According to HSE06 on r2SCAN geometries, an O atom (bonded to 2 In and 1 Zn; 3.90 Å from the defect) at an O vacancy holding one H (charge -1; as H on metal; the missing O was bonded to 2 In and 1 Ga; nearest metals Ga at 1.7 Å, In at 1.8 Å, In at 2.2 Å, Ga at 3.3 Å and Zn at 3.5 Å) in amorphous InGaZnO4 (cooled at 3 K/ps) (remark: such values missed their lab check; a learned potential made the glass; it may ionize in a larger cell; metals trap two of the electrons, and in HSE06 such forms are almost never as stable as charge +1) has a nuclear quadrupole coupling constant C_Q of ¹⁷O of 5.45 MHz. At the r²SCAN level, an O atom (bonded to 3 In; 3.66 Å from the defect) at an O vacancy holding one H (charge -1; as H on metal; the missing O was bonded to 1 In, 1 Ga and 1 Zn; nearest metals Zn at 1.8 Å, In at 1.8 Å, In at 2.8 Å, In at 2.9 Å and Ga at 3.1 Å) in In-Ga-Zn oxide (amorphous, 4:2:3 metal atomic ratio) (remark: such values missed their lab check; a learned potential made the glass; metals trap two of the electrons, and in HSE06 such forms are almost never as stable as charge +1; the sign means little, as η is near 1) shows a nuclear quadrupole coupling constant C_Q of ¹⁷O of -4.08 MHz and a quadrupolar asymmetry parameter η$_Q$ of 0.97. At the r²SCAN level, an O atom (bonded to 4 Ga; 3.33 Å from the defect) at an O vacancy (charge 0; the missing O was bonded to 3 Ga; nearest metals Ga at 1.3 Å, Ga at 1.7 Å, Ga at 2.4 Å, Ga at 3.3 Å and Ga at 3.7 Å) in amorphous Ga$_2$O$_3$ (remark: such values missed their lab check; a learned potential made the glass) shows a nuclear quadrupole coupling constant C_Q of ¹⁷O of 2.31 MHz and a quadrupolar asymmetry parameter η$_Q$ of 0.81. At the HSE06 on r2SCAN geometries level, an O atom (bonded to 4 In at 2.16 to 2.27 Å) in amorphous In-Ga oxide (In:Ga = 3:1) (defect-free, quenched sample 1) (remark: such values missed their lab check; a learned potential made the glass; the sign means little, as η is near 1) shows a nuclear quadrupole coupling constant C_Q of ¹⁷O of 1.32 MHz. According to LAK on r2SCAN geometries, an O atom (bonded to 2 Ga and 1 Zn at 1.77 to 1.91 Å) in In-Ga-Zn oxide (amorphous, 1:3:6 metal atomic ratio) (pristine, quenched model 4) (remark: such values missed their lab check; a learned potential made the glass) has a nuclear quadrupole coupling constant C_Q of ¹⁷O of 4.57 MHz. According to HSE06 on r2SCAN geometries, an O atom (bonded to 1 In and 2 Ga; 3.94 Å from the defect) at interstitial H (charge +1; as a hydroxyl; nearest metals Ga at 2.3 Å, In at 2.5 Å, Ga at 2.7 Å, Ga at 2.8 Å and In at 3.1 Å) in amorphous In-Ga oxide (In:Ga = 1:2) (remark: such values missed their lab check; a learned potential made the glass) has a nuclear quadrupole coupling constant C_Q of ¹⁷O of 6.71 MHz. According to LAK on r2SCAN geometries, an O atom (bonded to 3 Ga; 3.64 Å from the defect) at interstitial H (charge +1; as a hydroxyl; nearest metals Ga at 2.4 Å, In at 2.4 Å, Zn at 2.5 Å, Ga at 2.6 Å and Ga at 2.9 Å) in In-Ga-Zn oxide (amorphous, 2:3:1 metal atomic ratio) (remark: such values missed their lab check; a learned potential made the glass) has a nuclear quadrupole coupling constant C_Q of ¹⁷O of 4.30 MHz. At the LAK on r2SCAN geometries level, an O atom (bonded to 1 In, 1 Ga and 1 Zn at 1.86 to 2.14 Å) in In-Ga-Zn oxide (amorphous, 2:1:1 metal atomic ratio) (pristine, quenched model 6) (remark: such values missed their lab check; a learned potential made the glass; the sign means little, as η is near 1) shows a nuclear quadrupole coupling constant C_Q of ¹⁷O of 4.53 MHz.